DFT results

## KRhCd3 in Imma
r2SCAN results
volume: 27.7 Å³ per atom

## Tl<sub>4</sub>SrCl<sub>6</sub> in R-3c
r2SCAN+rVV10 results
density: 5.48 g/cm³
energy above competing phases: 55 meV/atom
cohesive energy: 3.38 eV/atom

## GaHf<sub>3</sub>N<sub>2</sub> in P6<sub>3</sub>/mmc
PBEsol results
density: 12.66 g/cm³
energy above competing phases: 26 meV/atom
states at Fermi level: 0.41 per eV per atom

## luzonite-type Ga<sub>0.75</sub>Al<sub>0.25</sub>As
the study of doping limits (r2SCAN+rVV10, against HSE06's band edges) results
p-type doping limit above the valence-band top: -0.61 eV
n-type doping limit below the conduction-band bottom: -0.13 eV

## LaRuSn<sub>2</sub> in Cmcm
r2SCAN results
net moment: 0.00 μB per atom

## Hf<sub>2</sub>Nb<sub>3</sub>Si<sub>4</sub> in P2<sub>1</sub>/c
r2SCAN results
bulk modulus: 184 GPa

## Sc4FeAl3 in Im-3m
r2SCAN results
spin polarisation of the current, negative for the minority spin: -14 %
lowest plasma frequency of any direction: 2.88 eV
highest plasma frequency of any direction: 2.88 eV
resistivity times mean free path: 23.1 10⁻¹⁶ Ω m²
resistivity times mean free path, along the best axis: 23.1 10⁻¹⁶ Ω m²
resistivity times mean free path, along the worst axis: 23.1 10⁻¹⁶ Ω m²

## Hf<sub>5</sub>Al<sub>2</sub>C<sub>3</sub> in R-3m
PBEsol results
density: 10.53 g/cm³
energy above competing phases: 3 meV/atom
states at Fermi level: 0.26 per eV per atom